Simulation summary

transition-state theory on r²SCAN+rVV10 predicts that MoO2Cl2 adsorbed on a full inhibitor layer of acetic acid (bound by AcOH → C2H3O2* + ½ H2; 6.8 per nm²), less one molecule per cell, on clean cobalt (0001) surface (1.47 nm² supercell) (remark: not checked against measurements; the inhibitors move aside, over an unknown barrier; with estimated vibrations) has an Arrhenius parameter Ea of molecular desorption at 400 °C of 1.55 eV, a log10 of the desorption prefactor of the molecularly adsorbed species in s⁻¹ at 400 °C of 17.2, a base-10 logarithm of the rate constant for desorption of the intact molecule in s⁻¹ at 250 °C of 2.2, a base-10 logarithm of the rate constant for desorption of the intact molecule in s⁻¹ at 400 °C of 5.6 and a base-10 logarithm of the rate constant for desorption of the intact molecule in s⁻¹ at 550 °C of 7.7.
r²SCAN gives a Zn atom (bonded to 4 O; 2.31 Å from the defect) at an O vacancy (charge 0; the missing O was bonded to 1 In and 4 Zn; nearest metals Zn at 1.7 Å, Zn at 1.7 Å, In at 2.3 Å, Zn at 2.3 Å and Zn at 2.4 Å) in amorphous indium-zinc oxide (1:5 In:Zn) (remark: not checked against measurements; a learned potential made the glass; it may ionize in a larger cell; with the core hole its sign may differ) an initial-state Zn 1s binding energy relative to the average for zinc in the defect-free film of 0.08 eV and a Zn 1s BE shift (initial state only, same atom, defective minus pristine) of 0.04 eV.
RPBE//rev-vdW-DF2 predicts that the reaction SiH4* → SiH3* + H* on Rh(111) precovered with 1.9 acac per nm² (1.57 nm² cell, acac: acetylacetonate) (remark: an adsorbed state may be short-lived; the saddle is mainly another motion than the bond's breaking) has a reverse activation barrier from the separately adsorbed products of 1.84 eV.
r²SCAN+rVV10 gives the reaction Si-CH3 + H2S → Si-SH + CH4 of one molecule with one Si-CH3 bond in methyl-terminated OSG (SiCOH) with Me/Si ≈ 0.67 (Si27C18O45H54 cell) (molecule-free starting structure, one bond selected as typical: 1.83 Å long, 3 O and 1 C on the Si to be attacked, 3 H and 1 Si on the outgoing C, whose other bonds lie at 109°, 110° and 113° to it) (remark: the glass is a bond-switching model) a QTAIM charge of the attacked Si center of 3.15 e and a q_Bader(leaving C) of -0.70 e.
LAK + Landauer transport gives the fcc rhodium (111) junction with a 4-atomic-plane rock-salt TiC(001) liner (stack listed bottom to top, 15:10:15 surface unit cells, maximum strain 1.4%, twist between close-packed rows of successive crystals 4° then 4°, leads twinned) (remark: the same calculation in r2SCAN missed its lab check on sharp joins of pure metals; an idealized interface) an area-specific resistance of 3.33 fΩ m², an average electron reflection coefficient of 88.2 % and a Landauer conductance per unit area of 0.2650 ×10¹⁵ S/m².
B2GP-PLYP-D3(BJ)//ωB97X-D3(BJ) gives Y⁺ production in the gas phase through e⁻ + YF → Y⁺ + F + 2e⁻ (remark: not checked against measurements; a ground state's spin is unsure) a reaction threshold energy from thermochemistry at 0 K of 13.05 eV.
LAK on r²SCAN geometries predicts that an In atom (bonded to 5 O at 2.07 to 2.35 Å) in amorphous phase of InGaZnO4 (3 K/ps quench) (undefected host, quenched structure no. 5) (remark: such values missed their lab check, which had only other elements; a learned potential made the glass) has a C_Q(¹¹⁵In) of 183 MHz.
r²SCAN+rVV10 gives hydroxylated monoclinic ZrO2(-111), with 4.5 bridging OH per nm², after replacing 1.5 OH per nm² by Cl (1.33 nm² cell) (remark: from a provisional projection) a mean ICOHP per Cl–Zr bond, added Cl with 1 Zr neighbours of -3.20 eV and a mean Cl-Zr bond order (ICOBI) for added Cl bonded to 1 Zr of 0.51.
r²SCAN with semicore states predicts that an In atom (bonded to 6 O at 2.16 to 2.25 Å) in In-Ga-Zn oxide (amorphous, 4:2:3 metal atomic ratio) (undefected host, quenched structure no. 6) (remark: such values missed their lab check, which had only other elements; a learned potential made the glass) has a C_Q(¹¹⁵In) of -165 MHz.
HSE gives F at the O position neighboring a H interstitial in θ-alumina [C2/m] (global-minimum configuration found for each charge state) (remark: not checked against measurements) a formation enthalpy change ΔHf of the defect (q = -2, EF = E_VBM) at -1.5% hydrostatic volumetric strain of 204 meV, a change in defect formation energy at -2% biaxial strain in the (001) plane for charge state -2, with the Fermi level at the VBM of 383 meV, a ΔE^f (q = -2, EF = Ev, σ ∥ [100], ε = -1%) of 66 meV and a ΔE^f (q = -2, EF = Ev, σ ∥ [100], ε = +1%) of -61 meV.
scalar-relativistic r²SCAN gives a pair of neutral Ne and Ru atoms in vacuum (lowest-energy state found, separate α and β spatial orbitals) an excess of α over β electrons at an interatomic distance of 2 Å of 4, an excess of α over β electrons at an interatomic distance of 2.2 Å of 4, an excess of α over β electrons at an interatomic distance of 2.4 Å of 4, an excess of α over β electrons at an interatomic distance of 2.6 Å of 4, an excess of α over β electrons at an interatomic distance of 2.8 Å of 4 and an excess of α over β electrons at an interatomic distance of 3 Å of 4.
r²SCAN predicts that an isolated [100] nanowire with a diameter of 1.32 nm, made of Ta (tantalum) [Im-3m] (25 atoms per unit cell) (remark: this method missed its lab check on elements' work functions; magnetic here, unlike the bulk, perhaps spuriously) has an electron work function of 4.22 eV.